{"compound": "gas-phase reaction MoHCp(CO)3 → MoH(CO)3 + Cp", "method": "a collision-limit estimate on r2SCAN-D4//PBE0-D3(BJ) with Lindemann falloff", "remark": "not checked against measurements", "upper bound on the rate constant as log10(k/s⁻¹), 300 °C, 100 Pa N₂": -21.6}
{"compound": "Ti₄P₃", "space_group": "I-43d, no. 220", "method": "optB88-vdW//rev-vdW-DF2", "remark": "not checked against measurements", "ΔH_f(298 K) from Ti(s) and P(s, black), harmonic approximation [eV atom⁻¹]": -1.177}
{"compound": "glassy Y₂Si₂O₇", "system": "reaction Y-O + H2O → Y-OH + H-O of one molecule with one Y-O bond, attack at the Y of one YO7 unit, on a typical 2.37 Å bond whose leaving O is linked to 1 Si and 2 Y at 87° and 129° to it", "method": "r2SCAN on r2SCAN+rVV10 geometries", "remark": "not checked against measurements; a learned potential made the glass; other bonds change too; the search is unsure in glasses with a metal", "energy of the unreacted molecule adjacent to the bond vs. the isolated molecule and guest-free glass [eV]": 1.03}
{"compound": "dissociation of adsorbed cyclo[C(C)CHCHCHCH] into cyclo[C(C)CCHCHCH]* and H* on Rh(111)", "method": "harmonic transition-state theory on RPBE//rev-vdW-DF2", "log10 k_fwd (s⁻¹) at 200 °C": 4.3, "log10 k_fwd (s⁻¹) at 300 °C": 6.0, "log10 k_fwd (s⁻¹) at 400 °C": 7.2, "base-10 logarithm of the per-site reverse rate constant in s⁻¹ at 300 °C and unit coverages": 8.3}
{"compound": "GaN (gallium mononitride)", "space_group": "P6₃mc, no. 186", "system": "Na interstitial at an extrinsic (0001) SF, net charge +1 e", "method": "r2SCAN", "Bader partial charge of sodium at the most energetically favourable position within or adjacent to the fault [e]": 0.79, "nearest-neighbor distance of Na at the lowest-energy site in or adjacent to the fault [Å]": 2.131, "Bader charge on Na in the bulk-like region far from the fault [e]": 0.79, "distance between Na and its closest neighboring atom, far from the fault [Å]": 2.131}
{"compound": "clean Ru(0001) surface after uptake of 4.0 H atoms/nm²", "system": "removal of one surface atom as Ru(g), A = 0.76 nm² per surface cell", "method": "r2SCAN+rVV10", "remark": "not checked against measurements; an upper bound", "energy of removal at the most favourable site found, using surface ligands where any are needed [eV]": 8.44}
{"compound": "104° asymmetric (2 -3 5)/(-1 0 -1) grain boundary in NiSi (structure type MnP) decorated with O interstitials", "system": "156 sites prescreened with a machine-learned potential, this one at rank 19 from the most stable, 0.79 solute atoms per square nanometre", "method": "PBEsol", "remark": "not checked against measurements; may depend on the cell's size", "ΔE_seg relative to the lowest-energy bulk site in NiSi (negative values favor segregation) [eV]": -1.27}
{"compound": "beta-carborundum", "system": "S(C) defect, net charge +2 e", "method": "r2SCAN", "S displacement from the ideal lattice site [Å]": 0.00}
{"compound": "Si(100)(2×1) with 0.5 ML OH and 0.5 ML H paired on each dimer, with OH confined to one side of the row", "system": "C atom (bonded to 3 H and Al; one of 3 alike) of intact adsorbed AlMe3, adsorbed at an areal density of 0.85/nm²", "method": "HSE06 ΔSCF on r2SCAN+rVV10 geometries", "remark": "its lab check passed, but had no case like this; at best metastable, as a reacted form is lower", "binding energy E_b of the carbon 1s level with respect to the vacuum level of the surface without adsorbates (calibrated to one measured line) [eV]": 287.20}
{"compound": "a regular O atom near the interface of amorphous HfO2 on amorphous InGaZnO4", "system": "0.0 Å into the amorphous HfO2 from interface 1, total charge +1, reaction: O-H → H on another O, sought towards the channel's middle", "method": "r2SCAN + transition-state theory with a kT/h prefactor", "remark": "one path at one site in one model; may include a change elsewhere in the stack; not checked against measurements", "order of magnitude, log10(k/s⁻¹), of the forward rate with zero-point vibrational energy correction at 125 °C": 10.7, "order of magnitude, log10(k/s⁻¹), of the forward rate with zero-point vibrational energy correction at 400 °C": 11.8}
{"compound": "a-InGaZnO₄ at a low density of 4.75 g/cm³", "system": "H atom (neighbours Ga at 1.69 Å (which has 3 O), In at 2.12 Å (5 O); nearest O at 2.64 and 2.79 Å) at an O vacancy holding two H (charge +2; as one H on metal and a hydroxyl; the missing O was bonded to 2 In, 1 Ga and 1 Zn; nearest metals Ga at 1.9 Å, In at 2.2 Å, In at 2.6 Å, Zn at 2.6 Å and Zn at 3.5 Å)", "method": "HSE06 on r2SCAN geometries", "remark": "such values missed their lab check, which had only other elements; a learned potential made the glass", "²H quadrupolar coupling constant (C_Q) [MHz]": 0.046, "asymmetry parameter η of the electric field gradient tensor": 0.52}
{"compound": "β-trisilicon tetranitride", "space_group": "P6₃/m, no. 176", "system": "Cᵢ defect, defect charge 0, Cs point symmetry", "method": "HSE06 at r2SCAN's lattice", "length of the defect's C-N bond [Å]": 1.395}
{"compound": "an isolated pair of neutral Li and Ne atoms", "system": "lowest electronic state found, spin-unrestricted", "method": "scalar-relativistic r2SCAN", "expectation value of S² at a separation of 2 Å": 0.75, "expectation value of S² at a separation of 2.2 Å": 0.75, "expectation value of S² at a separation of 2.4 Å": 0.75, "expectation value of S² at a separation of 2.6 Å": 0.75, "expectation value of S² at a separation of 2.8 Å": 0.75}
{"compound": "GeCl₄ on clean Mo(110)", "system": "coverage 0.89 per nm², reacted: split into Ge (on Mo) and 4 × Cl (on Mo), 4 Ge-Cl bonds opened", "method": "r2SCAN+rVV10", "remark": "this method missed its lab check", "E_ads for reactive adsorption from the gas phase (negative if exothermic) [eV]": -8.81}
{"compound": "bare Co(0001)", "system": "reaction [C4H7O]* + Ru(EtCp)2 → EtCp* + [C4H7O]Ru(EtCp)* (Ru(EtCp)2 = bis(ethylcyclopentadienyl)ruthenium) at a full inhibitor layer of butanal (bound by butanal → C4H7O* + ½ H2; 6.1 per nm²), 1.47 nm² cell", "method": "r2SCAN+rVV10", "remark": "not checked against measurements; a structure isn't fully relaxed; a surface atom is drawn up, over an unknown barrier; from a constrained structure, not a true saddle", "apparent barrier (transition state vs. separated reactants) [eV]": 8.13, "surface reaction barrier starting from the adsorbed state [eV]": 8.64}
{"compound": "nitrided SiO2 on Si0.75Ge0.25(110) strained to Si", "system": "Si atom (bonded to 2 O at 1.60 to 1.61 Å and 2 N at 1.69 to 1.73 Å; 0.8 Å into the amorphous SiO2 from the interface) in a stack", "method": "HSE06 ΔSCF", "remark": "atoms' shifts narrowly missed their lab check; one small model of the interface; the frozen core made Si's shifts 12% too large in test molecules; includes this model's interface dipole", "Si 2p binding energy shift relative to the average inside the Si₀.₇₅Ge₀.₂₅ layer [eV]": 2.44}
{"compound": "V_O in amorphous In-Ga-Zn-O (In:Ga:Zn = 1:2:1 at. ratio)", "system": "171-atom model no. 3, E_F = E_CBM, chemical potential from ½O₂", "method": "HISS", "remark": "a learned potential made the glass; not checked against measurements; corrected for the glass's own relaxation", "lowest defect formation energy over all sites, charge state +2 [eV]": 3.53}
{"compound": "reaction W(CO)₄(OH₂)(g) → W(CO)₄(g) + H₂O(g)", "method": "PBE0-D3(BJ)//ωB97X-D3(BJ)", "remark": "not checked against measurements", "BDE at 0 K [eV]": 1.13}
{"compound": "gas-phase reaction ScFCl2 → ScCl2 + F", "method": "r2SCAN-D4//PBE0-D3(BJ)", "remark": "not checked against measurements", "BDE at 298 K [kJ/mol]": 653.0}
{"compound": "C-type dysprosium sesquioxide", "system": "As(O) defect", "method": "HSE06", "remark": "a further charge may be stable; not checked against measurements", "maximum stable charge state [e]": 5, "lowest stable net charge [e]": -1}
{"compound": "clean Si(001)-2×1, strained by +1.5% in its plane", "system": "reaction Al (second layer) + Si (top layer) → Al (top layer) + Si (second layer) (direct exchange between the top two layers; the two bonded atoms swap places directly, with no adatom or vacancy to help), 2.44 nm² cell", "method": "rev-vdW-DF2//r2SCAN+rVV10", "remark": "not checked against measurements; a bare dimer is flat rather than buckled in some state; on this stretched face a flat dimer may be lower", "reaction energy, E(products) − E(reactants) [eV]": -0.36, "ΔE_rxn, product at the best site found [eV]": -0.52}
{"compound": "TiN(111) covered by 2/3 ML O + 1/3 ML OH, both on the N sites that continue the bulk lattice", "system": "O atom (in C5H14AlO; bonded to H, C and Al; donating an H bond to O) of reacted AlMe2(OiPr) (turned into C5H14AlO (with H from the slab, on O)), adsorbed at an areal density of 1.08/nm²", "method": "PBEsol ΔSCF on r2SCAN+rVV10 geometries", "remark": "its lab check passed, but had no case like this; an idealized termination; other products may be lower; the hole is probably overscreened in this small cell", "O 1s core-level binding energy (CLBE, Fermi-level reference, aligned to one measured peak) [eV]": 533.64}
{"compound": "HfCp(NMe2)3 adsorbed on bare W(110)", "system": "non-dissociative adsorption, θ = 0.88 nm⁻²", "method": "r2SCAN+rVV10", "slab deformation energy [eV]": 0.57, "adsorbate distortion energy [eV]": 2.15, "adsorbate-surface interaction energy E_int at the adsorbed geometry [eV]": -6.24, "dispersion component of the adsorption energy from the nonlocal correlation functional [eV]": -1.50}
{"compound": "gas-phase reaction Ru(EtCp)Me(CO)2 → Ru(EtCp)Me(CO) + CO", "method": "r2SCAN-D4//PBE0-D3(BJ)", "remark": "this method missed its lab check", "BDE at 298 K [kJ/mol]": 230.8}
{"compound": "Cu₂O(100) slab with 5.6 bridge-bonded OH per nm² (native Cu oxide model)", "system": "dichlorobis(cyclopentadienyl)hafnium adsorbed, 1.43 nm² slab cell, gas phase at 10 Pa", "method": "transition-state theory on rev-vdW-DF2//r2SCAN+rVV10", "remark": "not checked against measurements", "lg θ_eq for molecular adsorption at 250 °C, with no reactions considered": -6.4}
{"compound": "solution-phase reaction HF + SiH₂F(SiH₃) → SiH₂F₂ + SiH₄ (solvent: water)", "system": "undissociated solutes at 1 mol L⁻¹ in pure water, no explicit solvent molecules", "method": "PBE0-D3(BJ)/SMD//B3LYP-D4", "remark": "checked against only a few measurements; the continuum hydrates HF too weakly", "Gibbs free energy of reaction at 25 °C [kJ/mol]": -125.5}
{"compound": "gaseous ZrCl4(SMe2)", "system": "name: tetrachloro(dimethyl sulfide)zirconium", "method": "ωB97M-V//ωB97X-D3(BJ)", "remark": "not checked against measurements", "vertical ionization energy [eV]": 10.00, "adiabatic ionization potential (cation consists of loosely bound fragments) [eV]": 8.97, "vertical electron affinity (VEA) [eV]": 0.99, "EA_adiab [eV]": 1.46, "E(neutral) − E(anion) at the anion's equilibrium geometry [eV]": 1.79}
{"compound": "clean (-111) face of ZrO₂ in the monoclinic phase", "system": "surface O atom (bonded to 2 Zr, and to Si of the adsorbate; 0.2 Å above the adsorbate-free surface's top heavy atom) beside the adsorbed product of the step SiMe3(NMe2) → SiMe3* + NMe2*, adsorbed at an areal density of 0.75/nm²", "method": "r2SCAN+rVV10", "remark": "the product may have lower forms", "distance from O to its nearest bonded Zr neighbour [Å]": 2.19, "largest bonded O–Zr distance [Å]": 2.23, "O–Si(ads) bond length [Å]": 1.66}
{"compound": "amorphous In-Ga-O with In:Ga = 3:1", "system": "O atom (bonded to 2 In and 1 Ga; 2.48 Å from the defect) at interstitial H (charge -1; as H on metal; nearest metals Ga at 1.7 Å, In at 1.7 Å, Ga at 2.6 Å, In at 2.9 Å and In at 3.4 Å)", "method": "HSE06 on r2SCAN geometries", "remark": "such values missed their lab check; a learned potential made the glass; usually not the lowest form at this charge; includes a lasting rearrangement of the glass", "¹⁷O C_Q [MHz]": 5.93}
{"compound": "amorphous SiO2 with 4.1 OH per nm²", "system": "band of the Si-O stretch of OH bonded to Si (mixed with the bend of OH bonded to Si; the higher in wavenumber of 2 such; one mode per cell) at the reacting site after the step O-H* + SiMe3Cl → O-SiMe3* + HCl, 1.5 nm² cell", "method": "PBEsol", "remark": "not checked against measurements; one small patch, and a learned potential made the glass; the product may have lower forms", "IR intensity per cell with the field normal to the surface [km/mol]": 96}
{"compound": "amorphous In-Ga-Zn oxide (In:Ga:Zn = 1:3:2)", "system": "Ga atom (bonded to 5 O; 3.97 Å from the defect) at interstitial H (charge +1; as a hydroxyl; nearest metals Zn at 2.4 Å, Zn at 2.5 Å, Ga at 2.6 Å, Zn at 2.7 Å and In at 2.7 Å)", "method": "r2SCAN", "remark": "such values missed their lab check; a learned potential made the glass", "⁷¹Ga quadrupolar coupling constant C_Q [MHz]": 12.5, "asymmetry parameter η of the electric field gradient tensor": 0.17}
{"compound": "a-In–Ga–Zn–O with cation ratio In:Ga:Zn = 1:1:2", "system": "Zn atom (neighbours O at 1.84, 1.91 and 2.01 Å; nearest metal Zn at 2.90 Å; 1.96 Å from the defect) at an O vacancy (charge +1; the missing O was bonded to 2 In and 2 Zn; nearest metals Zn at 2.0 Å, In at 2.1 Å, In at 2.3 Å, Zn at 2.4 Å and In at 3.2 Å)", "method": "HSE06 on r2SCAN geometries", "remark": "a learned potential made the glass; this form is never the stable one in HSE06", "local s spin magnetization inside the PAW sphere [electrons]": 0.007, "atomic p spin population (PAW sphere) [electrons]": 0.019, "spin-up minus spin-down d occupation in the atom's PAW sphere [electrons]": 0.014}